Simulation summary

1. bare amorphous InGaZnO$_4$ substrate, surface Zn atom (bonded to 3 O, and to N of the adsorbate; 1.6 Å below the adsorbate-free surface's top heavy atom) beside reacted ZrCp(NMe2)3 (split into C9H17N2Zr (on O and Zn) and C2H6N (on Ga)), coverage 0.86 per nm²: r2SCAN ΔSCF on r2SCAN+rVV10 geometries (remark: its lab check passed, but had no case like this; one small patch, and a learned potential made the glass; other products may be lower) core-level Zn 2p3/2 binding-energy shift (relative to the substrate's own line) -0.08 eV, initial-state part of the Zn 2p3/2 shift (relative to the substrate's own line) 0.04 eV, final-state (screening) part of the Zn 2p3/2 shift (relative to the substrate's own line) -0.12 eV
2. diamond cubic silicon (space group Fd$\bar{3}$m, no. 227), pair made of a substitutional tin atom and a nitrogen interstitial, in its lowest form at each charge: hybrid DFT (HSE06) transition level above valence band (0/-1) 1.04 eV, pressure coefficient of the transition level's height above the valence band (0/-1) -18 meV/GPa, pressure coefficient of the transition level's depth below the conduction band (0/-1) 0 meV/GPa
3. solid form of Ga(C$_2$H$_7$N)H$_3$ containing the C$_2$H$_7$N moiety (SMILES CNC), molecular crystal, space group C2/c, 4 formula units per primitive cell: r2SCAN+rVV10//rev-vdW-DF2 (remark: the same calculation in rev-vdW-DF2 missed its lab check on differences between like compounds; melting and decomposition are ignored) log10 of the vapor pressure in Pa (-25 °C) -0.9, log10 of the vapor pressure in Pa (25 °C) 1.7, log10 of the vapor pressure in Pa (75 °C) 3.5, sublimation temperature at a vapor pressure of 1 Torr 309 K
4. NiAs-type lanthanum monoiodide, r2SCAN structure: hybrid DFT (HSE06) (remark: the structure isn't fully relaxed; without dispersion, so weakly bound layers or chains may lie too far apart) product ρλ of resistivity and mean free path (constant mean free path, along a) 35.0 ×10⁻¹⁶ Ω m², product ρλ of resistivity and mean free path (constant mean free path, along c) 78.6 ×10⁻¹⁶ Ω m², product ρλ of resistivity and mean free path (constant mean free path, from the conductivity's mean over directions) 42.9 ×10⁻¹⁶ Ω m²
5. H$_2$ adsorbed on Mo(110) with an H precoverage of 8.0 nm⁻², 1.12 nm² cell: RPBE//rev-vdW-DF2 (remark: the same calculation in rev-vdW-DF2 missed its lab check on clean surfaces; it may split as it lands) adsorption energy (negative if bound) -0.09 eV, change in adsorption energy from the clean surface (positive if weaker) 0.12 eV
6. sphalerite-type Al$_{0.75}$Sc$_{0.25}$N with 6.25% Mg occupancy of the cation sites and a compensating vacancy fraction of 2.08% on the N sites, stress-free, one quasi-random Al33Sc12Mg3N47 cell: DFT (r2SCAN) (remark: not checked against measurements) lattice constant a 4.516 Å
7. the gas-phase ligand exchange SiCl4 + Al(N(CH3)2)3 → SiCl3N(CH3)2 + Al(N(CH3)2)2Cl: ωB97M-V//ωB97X-D3(BJ) (remark: not checked against measurements) reaction enthalpy at 298 K -72.8 kJ/mol, Gibbs energy of reaction at 100 °C and 1 bar -86.9 kJ/mol, Gibbs energy of reaction at 200 °C and 1 bar -90.4 kJ/mol, Gibbs energy of reaction at 300 °C and 1 bar -93.7 kJ/mol, Gibbs energy of reaction at 400 °C and 1 bar -97.0 kJ/mol
8. free pair of neutral rhodium and silver atoms, lowest electronic state found: scalar-relativistic r2SCAN energy of the next electron configuration found above the lowest (1 Å apart) 0.14 eV, energy of the next electron configuration found above the lowest (1.1 Å apart) 0.51 eV, energy of the next electron configuration found above the lowest (1.2 Å apart) 0.08 eV, energy of the next electron configuration found above the lowest (1.3 Å apart) 0.14 eV, energy of the next electron configuration found above the lowest (1.4 Å apart) 0.18 eV, energy of the next electron configuration found above the lowest (1.5 Å apart) 0.34 eV
9. wurtzite Al$_{0.75}$Sc$_{0.25}$N(0001) film sandwiched between C-terminated TaC(111) electrodes under short-circuit conditions, 8 cation planes thick, ordered alloy with zigzag chains of the rarer cation, rock-salt TaC strained to fit the film, abrupt single-domain model: LDA on r2SCAN+rVV10 geometries (remark: not checked against measurements) out-of-plane electric field in the film (negative if it opposes the polarization) 3.8 MV/cm
10. initially bare CoSi2(111), ending in a Si-Co-Si trilayer, after adsorbing 24.6 H per nm², reaction H(g) → H(surface), 1.10 nm² cell: r2SCAN+rVV10 (remark: not checked against measurements; a rebuilt layer, which a real surface needn't reach) mean reaction energy (from zero up to this coverage) -2.46 eV
11. MoSi2 (space group I4/mmm), free-standing 2.96 nm thick (101) film, 30 atomic layers, both faces Si-terminated and cut 0.99 Å above the next Mo layer, 300 K, current along [1-1-1]: PBEsol on rescaled r2SCAN geometries (remark: not checked against measurements) ballistic conductance per width (Fermi level shifted by -0.2 eV) 7.98 G₀/nm, ballistic conductance per width (Fermi level shifted by -0.1 eV) 8.16 G₀/nm, ballistic conductance per width (Fermi level shifted by +0.1 eV) 7.99 G₀/nm, ballistic conductance per width (Fermi level shifted by +0.2 eV) 6.82 G₀/nm
12. gaseous ZnH(hmds), name: (bis(trimethylsilyl)amido)hydridozinc: binary-encounter-Bethe (BEB) theory on Hartree-Fock orbitals with an ωB97M-V threshold (remark: not checked against measurements) electron-impact ionization rate coefficient (Maxwellian electrons, kT = 2 eV) 5.9e-16 m³/s, electron-impact ionization rate coefficient (Maxwellian electrons, kT = 3 eV) 4.9e-15 m³/s, electron-impact ionization rate coefficient (Maxwellian electrons, kT = 5 eV) 3.4e-14 m³/s, electron-impact ionization rate coefficient (Maxwellian electrons, kT = 10 eV) 1.9e-13 m³/s